Calculated properties

SnSi₂Ge₃ (space group I4̄m2), (100) surface plane, H-terminated 4.1 Å slab by HSEsol → E_vac − E_VBM 5.18 eV
sinoite (disilicon dinitride oxide), neutral H interstitial (Hᵢ), 40-atom host supercell by DFT-LDA → net μ_spin per cell 1 μ_B, highest spin moment of any atom 0.739 μ_B
SnPtS₂Se₂ (space group C2/m) by SevenNet-0+D3(BJ) (machine-learned potential) → heat of formation -0.39 eV atom⁻¹
Sb₂Se₃ (diantimony triselenide) (space group Pnma), isolated sheet, 1-layer-thick film by PBE0@PBE → EA 3.85 eV [experiment: Sb2Se3 (Pnma): electron affinity 4.15 eV]
TaTiS₂Se₂ (space group C2/m), isolated sheet, 1-layer-thick film by PBE+D3(BJ) → average nearest-neighbor distance ⟨dNN⟩ 2.482 Å, thickness excluding van der Waals radii 3.286 Å, a-axis length 3.406 Å, cell parameter along the b axis 5.922 Å
Cd₂PI (space group P3m1), (112̄0) surface plane, 8.7 Å thick by HSE06@PBE → calculated Eg 2.06 eV
NbMn2Al (space group Fm-3m), neutral Nb vacancy, 32-atom cell by DFT (PBEsol) → D(E) averaged from about 0.4 eV below to about 0.4 eV above EF 0.760 states/eV per atom, spin polarization near EF -58.69 %, net μ_spin per cell 21.04 μ_B, highest spin moment of any atom 2.087 μ_B
GaAl₂As₃ (space group Imm2), (100) surface plane, 12.1 Å thick by DFT (PBEsol) → EA 4.31 eV